Calculated properties

According to rev-vdW-DF2//r2SCAN+rVV10, the reaction O-H* + Cu(hfac)(vtms) → O-Cu(vtms)* + Hhfac (first ligand exchange; vtms = vinyltrimethylsilane) on m-HfO2(-111) surface with mixed hydroxylation, 2.3 bridging and 2.3 terminal OH per nm² (lateral cell area of 1.31 nm²) (remark: r2SCAN+rVV10 missed its lab check on barriers; a higher saddle may lie on the way; a lower path may exist; other bonds change too; the path ends above the lowest product, and the step's own rise may be far lower) has an overall reaction barrier, maximum energy rise from any state to a subsequent state, including product desorption of 2.22 eV.
At the HSE06-D3(BJ)//r2SCAN+rVV10 level, the reaction O-SiH3* + O → O-SiH2* + OH (hydrogen abstraction by a radical; following O-H* + SiH3(NiPr2) → O-SiH3* + HNiPr2; the grafted Si is bonded to one O of the surface) on α-cristobalite SiO2(101) with 4.9 single silanols per nm² (1.63 nm² cell) (remark: not checked against measurements; its electronic state is in doubt; no saddle was found) shows an effective barrier with desorption included (largest climb from any state to a later one along the reaction path) of 0.41 eV.
According to RPBE//r2SCAN+rVV10, the reaction (O)2Zr(NMe2)2* + H2O → (O)2Zr(NMe2)(OH)* + HNMe2 (co-reactant's ligand exchange; following O-H* + Zr(NMe2)4 → O-Zr(NMe2)3* + HNMe2 and then O-H* + O-Zr(NMe2)3* → (O)2Zr(NMe2)2* + HNMe2; the grafted Zr is bonded to four O of the surface) on hydroxylated m-ZrO2(-111) with 4.5 bridging OH groups per nm² (lateral cell area of 1.33 nm²) (remark: r2SCAN+rVV10 missed its lab check on barriers; a higher saddle may lie on the way; the path ends above the lowest product, and the step's own rise may be far lower; the saddle covers only a later part of the step) has an overall reaction barrier, maximum energy rise from any state to a subsequent state, including product desorption of 0.65 eV.